First-principles data

AgAu₃Zn₂(010) (space group Cmmm, no. 65), terminated by Zn over Au by r²SCAN → workfunction 4.78 eV
Heusler Co2MnSi (space group Fm-3m), Mn and Si on each other's sites, charge: 0 by r²SCAN → formation energy of a close antisite pair 1.25 eV
thortveitite-type Zn₂P₂O₇, neutral Zn monovacancy (V_{Zn}), Zn-rich conditions by r²SCAN → energy of formation 6.81 eV
Cr₂N (space group P-31m, no. 162), dilute O at the N position (O_{N}) by r²SCAN (remark: with a chemical potential of -1.72 eV for the replaced atom) → ΔH_sol (elemental solute reference) -2.79 eV